compound & space group & system & theory & calculated width of the largest electronic gap close to E$_{F}$ [eV] & calculated highest occupied to lowest unoccupied eigenvalue gap [eV] \\
\hline
Al$_{3}$AsGaP$_{3}$ & Amm2 & neutral gallium antisite on the aluminum site (next to 1 As and 3 P), 32 atoms per supercell & DSH & 2.091 & 2.091 \\
AgCd2InS4 & Cm & Bi substituting for S (next to 1 Ag, 1 Cd and 2 In), 1 in 16 & r²SCAN & 0.215 & 0.000 \\